Computed values

At the PET-OMat-S (machine-learned potential) level, CaNiSi3 (I4mm) (remark: without LO-TO splitting) shows a highest zone-center phonon of 374 cm-1.
At the GGA-PBEsol level, WCr4 (I4/m) (remark: without LO-TO splitting) shows a highest zone-center phonon of 334 cm-1.
At the PET-OMat-S (machine-learned potential) level, BaRh2Sb (R-3m) (remark: without LO-TO splitting) shows a highest zone-center phonon of 199 cm-1.
According to GGA-PBEsol, ordered Ba0.5Ca0.5F (R-3m) (remark: without LO-TO splitting) has a highest zone-center phonon of 310 cm-1.
At the GGA-PBEsol level, Ru2PtAl3 (Cmmm) (remark: without LO-TO splitting) shows a highest zone-center phonon of 353 cm-1.
According to GGA-PBEsol, YPt2Ge2 (P4/nmm) (remark: without LO-TO splitting) has a highest zone-center phonon of 265 cm-1.
At the EAM (force field) level, Ti2TaMo3 (P3m1) (remark: without LO-TO splitting) shows a highest zone-center phonon of 286 cm-1.
At the MACE-MPA-0 (machine-learned potential) level, VPd2Ag (P4/mmm) (remark: without LO-TO splitting) shows a highest zone-center phonon of 231 cm-1.
At the GGA-PBEsol level, AgZn4 (Immm) (remark: without LO-TO splitting) shows a highest zone-center phonon of 175 cm-1.
At the GGA-PBEsol level, MnFe2Co3 (Cmmm) (remark: without LO-TO splitting) shows a highest zone-center phonon of 314 cm-1.
According to r²SCAN, VIrCuGa (F-43m) (remark: without LO-TO splitting) has a highest zone-center phonon of 215 cm-1.
At the SevenNet-l3i5 (machine-learned potential) level, CoAl3 (P-3m1) (remark: without LO-TO splitting) shows a highest zone-center phonon of 396 cm-1.
According to SevenNet-0 (machine-learned potential), Hf2PtGe2 (C2/m) (remark: without LO-TO splitting) has a highest zone-center phonon of 255 cm-1.
At the GGA-PBEsol level, Ge2Sb2SeTe4 (Cm) (remark: without LO-TO splitting) shows a highest zone-center phonon of 163 cm-1.
According to LDA, Sr2AsCl (R-3m) (remark: without LO-TO splitting) has a highest zone-center phonon of 169 cm-1.
According to r²SCAN, FePt4Pd (P4/mmm) (remark: doubtful; without LO-TO splitting) has a highest zone-center phonon of 258 cm-1.
According to GGA-PBEsol, MnPd4 (I4/m) (remark: not the ground state; without LO-TO splitting) has a highest zone-center phonon of 211 cm-1.
At the CHGNet 0.3.0 (machine-learned potential) level, LaIrCoO6 (P312) (remark: without LO-TO splitting) shows a highest zone-center phonon of 541 cm-1.
According to PET-MAD-S 1.6 (machine-learned potential), Mg2GaAl2 (P2/m) (remark: doubtful; without LO-TO splitting) has a highest zone-center phonon of 340 cm-1.
According to SevenNet-l3i5 (machine-learned potential), PdNi (P3m1) (remark: without LO-TO splitting) has a highest zone-center phonon of 288 cm-1.
At the GGA-PBEsol level, VIr2 (I41/amd) (remark: without LO-TO splitting) shows a highest zone-center phonon of 281 cm-1.
According to GGA-PBEsol, Sc3Ru2Ga (P4/mmm) (remark: without LO-TO splitting) has a highest zone-center phonon of 317 cm-1.
At the GGA-PBEsol level, Mo3Ru2Ni (P-6m2) (remark: without LO-TO splitting) shows a highest zone-center phonon of 253 cm-1.
According to GGA-PBEsol, Pd2Cu2Sn (C2/m) (remark: without LO-TO splitting) has a highest zone-center phonon of 206 cm-1.